Computed values

[r2SCAN] CsBr (P63/mmc), (11-20) surface, 12.4 Å film: ionization potential (IP) = 5.3 eV; vs expt.: CsBr (Pm-3m): ionisation energy 7.29 eV (photoelectric threshold)
[HSE06] Sr2CuO3 (Immm): average DOS within approximately ±0.4 eV of the Fermi level = 0.104 states/eV per atom
[r2SCAN+rVV10] RuWO5 (Pmma): V/N = 13 Å³ per atom
[PBEsol] RbCrVCl6 (P312): electron band mass = 3.26 mₑ
[WC] YFeCrSi2 (I-4m2) (remark: doubtful: it includes the strain energy of another functional's geometry): E_f = -0.6 eV atom⁻¹
[SOGGA] Ca3PdIn3Ge2 (P31m): average DOS within approximately ±0.4 eV of the Fermi level = 0.347 states/eV per atom
[HSE06] RbCaCl3 (R3c), (11-20) facet, 7.5 Å thin film: avg. NN distance r_NN = 2.773 Å, film thickness measured between the outermost atomic centers = 6.576 Å, shortest interatomic contact = 2.602 Å
[N12] Ru4Al3B2 (P4/mmm), neutral missing Al atom (next to 8 Ru), 36-atom cell, chemical potentials of the pure elements (remark: doubtful: it includes the strain energy of another functional's geometry): E_f = 3.7 eV
[GAM] Y2InSn2 (P4/mbm), neutral missing Sn atom, supercell size: 30 atoms: average DOS within approximately ±0.4 eV of the Fermi level = 0.555 states/eV per atom
[HSE06] Y4Ga3Al (Pmm2), neutral missing Ga atom (site 3 of 3), supercell size: 32 atoms: average DOS within approximately ±0.4 eV of the Fermi level = 0.649 states/eV per atom
[PBEsol] HfTiMoPd (P4mm), (110) surface, 4.6 Å film: average DOS within approximately ±0.2 eV of the Fermi level = 1.147 states/eV per atom
[r2SCAN] VMoFe2 (P4/mmm), (110) facet, 3.9 Å thin film (remark: doubtful): magnetization M = 0.6 μB per atom
[r2SCAN] BeCdSe2 (Pna21): E_f = -0.8 eV atom⁻¹
[MACE-MPA-0 (machine-learned potential)] ScMoB2 (Amm2): E_f = -0.6 eV atom⁻¹
[MS1] Ti5S4 (I4/m), (110) facet, 13.2 Å thin film: average DOS within approximately ±0.2 eV of the Fermi level = 0.645 states/eV per atom
[r2SCAN+rVV10] La2CdZnAs2O2 (P-4m2), neutral As vacancy, 32-atom cell, from the pure elements (remark: doubtful): E_f = 1.9 eV
[r2SCAN] Pt7Cu5 (Pmm2): E_f = -0.1 eV atom⁻¹
[EV93] Sr2Pd4AuGa3 (P-4m2), neutral native Au interstitial, supercell size: 30 atoms (remark: doubtful: a label or description may not fit the structure that was computed): average DOS within approximately ±0.4 eV of the Fermi level = 0.432 states/eV per atom
[HSE06] Cs2MnF5 (P4/mmm), Mg substituting for Mn, 1 in 4 (remark: not the ground state): ΔE_sub = -0.8 eV
[SCAN+rVV10] HfGeO4 (C2/c), Bi dopant on a Hf site, 1 out of 4: M_tot per cell = 0.957 μB, maximum atom-resolved spin moment = 0.226 μB
[LDA] Sc8C4N (R-3m) (remark: doubtful: it includes the strain energy of another functional's geometry): E_f = -0.8 eV atom⁻¹
[HSE06] HfPdAgAl (F-43m), (110) facet, 13.6 Å thin film: calculated bandgap energy = 0.0 eV
[r2SCAN+rVV10] Zr2Ti3NbN6 (Pmm2), neutral Ti-on-Zr antisite (site 2 of 2), supercell size: 48 atoms: average DOS within approximately ±0.4 eV of the Fermi level = 0.404 states/eV per atom
[LDA] UMn4P2 (P42/mnm), (001) surface, 8.9 Å film (remark: doubtful): work function φ = 4.3 eV
[rVV10] BiNO4 (Aem2), sheet, 1 layer: electron affinity (EA) = 5.5 eV
[HSE06] Mn4GaAl5 (C2/m), (100) facet, 5.9 Å thin film (remark: doubtful: it includes the strain energy of another functional's geometry): surface energy σ = 1.3 J m-2
[TASK] CoIn2 (I4/mcm), (101) facet, 6.3 Å thin film (remark: doubtful: the cells may differ in a second way, such as a distortion that only some of them made, so their differences needn't come from the stated change): maximum atom-resolved spin moment = 1.665 μB
[r2SCAN+rVV10] Sc4Rh2AuCu (R-3m), Pd substituting for Cu, 1 in 4: ΔE_sub = -1.2 eV
[PBE0-1/3] HgZnTe2 (C222): calculated width of the largest electronic gap close to E_F = 1.986 eV, calculated highest occupied to lowest unoccupied eigenvalue gap = 1.986 eV
[optB86b-vdW+SOC] Fe (Fm-3m), (111) facet, 5.9 Å thin film (remark: doubtful): magnetization M = 0.7 μB per atom
[r2SCAN] Mn2NiPd9Ga2 (Cm), pair in the close arrangement: shortest Ni···Ni pair distance d_min = 2.487 Å
[r2SCAN] WPd3Cu2 (P4/mmm), (110) surface, 3.9 Å film: average DOS within approximately ±0.2 eV of the Fermi level = 0.651 states/eV per atom